DFT results

Within r²SCAN+rVV10, the band of the antisymmetric Si-O stretch of O bonded to two Si (one mode per cell) at the reacting site after the step O-H* + SiMe3(OEt) → O-SiMe3* + EtOH on a-SiO2 with 4.1 surface OH sites per nm² (1.5 nm² surface cell) (remark: one small patch, and a learned potential made the glass; the product may have lower forms) is found to have a mean length of the bonds involved in the stretch of 1.632 angstrom and a Cartesian spring constant between the bonded atoms along the internuclear axis of 24.3 eV/Å².

The band of the Si-H stretch of SiH bonded to three Si (3 modes per cell) at the reacting site before the step SiHCl3(g) → SiCl3* + H* (at two bonded surface atoms (bare Si and bare Si)) on otherwise H-covered Si(110) (1.3 nm² cell) was studied in rev-vdW-DF2, where its mean length of the bonds involved in the stretch equals 1.509 angstrom.